First-principles data

Hf0.5Zr0.5O2:Al,Mo (12.5 and 6.25 cat%, respectively) in the monoclinic P21/c phase, stress-free, one quasi-random Hf13Zr13Al4Mo2O64 cell
functional: r²SCAN+rVV10
mean Born charge of aluminum: 3.40 e
mean Born charge of hafnium: 5.21 e
mean Born charge of zirconium: 5.23 e
mean Born charge of molybdenum: 6.05 e
mean Born charge of oxygen: -2.52 e

cation–anion co-doped tetragonal ZrO2 (P42/nmc) with Al on 3.12% of cation sites and Cl on 1.56% of anion sites, stress-free, one quasi-random Zr31AlO63Cl cell
functional: r²SCAN+rVV10
mean Born charge of aluminum: 3.07 e
mean Born charge of zirconium: 5.42 e
mean Born charge of oxygen: -2.70 e
mean Born charge of chlorine: -1.19 e

HfO2 in the monoclinic P21/c phase with cation-site fractions of 3.12% Al and 3.12% Y and a compensating O-site vacancy fraction of 1.56%, stress-free, one quasi-random Hf30AlYO63 cell
functional: r²SCAN+rVV10
mean Born charge of aluminum: 3.32 e
mean Born charge of hafnium: 5.10 e
mean Born charge of yttrium: 3.92 e
mean Born charge of oxygen: -2.54 e